Calculated properties

Formula  System  Theory  Remark  log10 of the upper-bound first-order rate constant (s⁻¹) in the high-pressure limit at 200 °C  log10 of the upper-bound first-order rate constant (s⁻¹) in the high-pressure limit at 300 °C  log10 of the upper-bound first-order rate constant (s⁻¹) in the high-pressure limit at 400 °C
gas-phase reaction Zr(NHiPr)(NMe2)3 → Zr(NMe2)3 + NHiPr  -  a collision-limit estimate on ωB97M(2)//PBE0-D3(BJ)  not checked against measurements  -24.2  -16.4  -11.0
the gas-phase reaction SiF3(NEt2) → SiF2(NEt2) + F  -  a collision-limit estimate on CCSD(T)//PBE0-D3(BJ)  not checked against measurements  -57.8  -44.7  -35.4
gas-phase reaction SeMe → Se + Me  -  a collision-limit estimate on PBE0-D3(BJ)  not checked against measurements  -13.4  -8.2  -4.6
gas-phase reaction W(PF3)6 → W(PF3)5 + PF3  -  a collision-limit estimate on PBE0-D3(BJ)  not checked against measurements  -2.9  1.3  4.2
gas-phase reaction AlCl(OiPr)2 → Al(OiPr)2 + Cl  -  a collision-limit estimate on PBE0-D3(BJ)  not checked against measurements  -36.2  -26.9  -20.3
gas-phase reaction Ge(OiPr)2 → Ge(OiPr) + OiPr  -  a collision-limit estimate on ωB97M-V//PBE0-D3(BJ)  not checked against measurements  -23.3  -15.8  -10.5
gas-phase reaction VCl3(NiPr2) → VCl3 + NiPr2  -  a collision-limit estimate on CCSD(T)//PBE0-D3(BJ)  not checked against measurements; the program warned about an electronic state  -14.8  -8.7  -4.4
gas-phase reaction Cu(hfac)(C2H4) → Cu(hfac) + C2H4  hfac: hexafluoroacetylacetonato  a collision-limit estimate on r2SCAN-D4//PBE0-D3(BJ)  not checked against measurements  -3.7  0.1  2.8
gas-phase reaction Ti(C5Me5)(OH)3 → Ti(C5Me5)(OH)2 + OH  -  a collision-limit estimate on r2SCAN-D4//PBE0-D3(BJ)  not checked against measurements  -27.9  -19.8  -14.1
gas-phase reaction WCl(OH)5 → WCl(OH)4 + OH  -  a collision-limit estimate on ωB97M(2)//PBE0-D3(BJ)  not checked against measurements  -16.3  -10.3  -6.1
gas-phase reaction Si(SiH3)(OMe)3 → Si(OMe)3 + SiH3  -  a collision-limit estimate on CCSD(T)//PBE0-D3(BJ)  not checked against measurements  -18.7  -12.3  -7.8
gas-phase reaction InCl2I → InCl2 + I  -  a collision-limit estimate on CCSD(T)//PBE0-D3(BJ)  not checked against measurements  -11.6  -6.6  -3.2
gas-phase reaction W(NH2)6 → W(NH2)5 + NH2  -  a collision-limit estimate on r2SCAN-D4//PBE0-D3(BJ)  not checked against measurements  -4.5  -0.2  2.8
gas-phase reaction FeCpEt(CO)2 → FeCp(CO)2 + Et  -  a collision-limit estimate on ωB97M(2)//PBE0-D3(BJ)  not checked against measurements; far from the other functionals  -5.7  -1.2  2.0
gas-phase reaction Si(NHtBu)(OMe)3 → Si(OMe)3 + NHtBu  -  a collision-limit estimate on r2SCAN-D4//PBE0-D3(BJ)  not checked against measurements  -26.3  -18.1  -12.3
gas-phase reaction SrMe2 → SrMe + Me  -  a collision-limit estimate on ωB97M-V//PBE0-D3(BJ)  not checked against measurements  -6.3  -2.4  0.4
the gas-phase reaction B(OH)3 → B(OH)2 + OH  -  a collision-limit estimate on ωB97M-V//PBE0-D3(BJ)  not checked against measurements  -49.4  -37.5  -29.2
gas-phase reaction GeMe3(OAc) → GeMe3 + OAc  -  a collision-limit estimate on r2SCAN-D4//PBE0-D3(BJ)  not checked against measurements  -23.7  -16.2  -10.9
gas-phase reaction [CdI2]2 → 2 CdI2  -  a collision-limit estimate on CCSD(T)//PBE0-D3(BJ)  not checked against measurements  7.4  9.0  10.2
gas-phase reaction YCl3(AsH3) → YCl3 + AsH3  -  a collision-limit estimate on CCSD(T)//PBE0-D3(BJ)  not checked against measurements  8.7  10.1  11.1
gas-phase reaction ZrCp2Me2 → ZrCpMe2 + Cp  -  a collision-limit estimate on CCSD(T)//PBE0-D3(BJ)  not checked against measurements  -26.5  -18.1  -12.2
gas-phase reaction ZrCl3(O2CH) → ZrCl3 + O2CH  -  a collision-limit estimate on ωB97M-V//PBE0-D3(BJ)  not checked against measurements  -37.5  -27.7  -20.8
gas-phase reaction InF3(OMe2) → InF3 + Me2O  -  a collision-limit estimate on ωB97M-V//PBE0-D3(BJ)  not checked against measurements  4.6  6.8  8.3
the gas-phase reaction NbOCl3 → NbOCl2 + Cl  -  a collision-limit estimate on r2SCAN-D4//PBE0-D3(BJ)  not checked against measurements  -31.9  -23.2  -17.2
gas-phase reaction Hf(OH) → Hf + OH  -  a collision-limit estimate on r2SCAN-D4//PBE0-D3(BJ)  not checked against measurements; spin-orbit coupling is treated only roughly  -42.6  -32.5  -25.4
gas-phase reaction RuH2(PF3)4 → RuH2(PF3)3 + PF3  -  a collision-limit estimate on CCSD(T)//PBE0-D3(BJ)  not checked against measurements  -2.3  1.4  4.0
gas-phase reaction SnMe3(acac) → SnMe2(acac) + Me  acac: acetylacetonato  a collision-limit estimate on CCSD(T)//PBE0-D3(BJ)  not checked against measurements  -12.6  -7.2  -3.4
gas-phase reaction As(NMe2)3 → As(NMe2)2 + NMe2  -  a collision-limit estimate on PBE0-D3(BJ)  not checked against measurements  -4.4  -0.1  2.9
gas-phase reaction AsCl2(NHMe) → AsCl2 + NHMe  -  a collision-limit estimate on PBE0-D3(BJ)  not checked against measurements  -9.9  -4.9  -1.4
gas-phase reaction Cr(PF3)6 → Cr(PF3)5 + PF3  -  a collision-limit estimate on r2SCAN-D4//PBE0-D3(BJ)  not checked against measurements  -1.1  2.9  5.6
gas-phase reaction PtCl3 → PtCl2 + Cl  -  a collision-limit estimate on r2SCAN-D4//PBE0-D3(BJ)  not checked against measurements; spin-orbit coupling is treated only roughly  -6.8  -3.0  -0.3
gas-phase reaction SnCl3(NMe2) → SnCl2(NMe2) + Cl  -  a collision-limit estimate on ωB97M(2)//PBE0-D3(BJ)  not checked against measurements  -18.9  -12.5  -8.0